- ZnSnN<sub>2</sub> in No. 26: HSE calculated least direct gap 1.30 eV
- CdZr(AsO<sub>4</sub>)<sub>2</sub> in No. 12: HSE calculated least direct gap 4.86 eV
- Mg<sub>4</sub>HgS<sub>5</sub>(11-20) slab in No. 160: r²SCAN semilocal electron affinity 4.06 eV, semilocal ionisation energy 5.78 eV
- calcite-type InBO<sub>3</sub>: HSE formation energy -2.14 eV/atom
- Y<sub>2</sub>Zn<sub>2</sub>Te in No. 187: r²SCAN volume 24.4 Å³/atom
- Mg<sub>2</sub>Rh<sub>3</sub>Si in No. 65: r²SCAN net magnetic moment 0.00 μB/atom
- BaBi2O4 in C2/c: r²SCAN formation energy -1.80 eV/atom
- Na<sub>7</sub>Al<sub>2</sub>Sb<sub>5</sub>(100) slab in No. 11: RPBE (remark: relaxed again to a volume 8% larger than its try's) adsorption energy of C by RPBE 4.68 eV
- NaV<sub>8</sub>O<sub>14</sub> in No. 26: r²SCAN volume 10.2 Å³/atom
- Ca<sub>2</sub>Ge<sub>7</sub>O<sub>16</sub> in No. 117, Ga-on-Ge substitution: r2SCAN, against HSE06's band edges defect's deepest level, from the nearer band edge 1.60 eV, defect's acceptor level, above the valence-band top 1.60 eV
- chalcopyrite CaGeN<sub>2</sub>: r²SCAN bulk modulus 126 GPa
- Ca3Al2O6 in I4/mmm: G0W0 from r2SCAN calculated least direct gap by G0W0 with spin-orbit coupling 5.51 eV, calculated excess of the least direct gap over the band gap by G0W0 with spin-orbit coupling 0.24 eV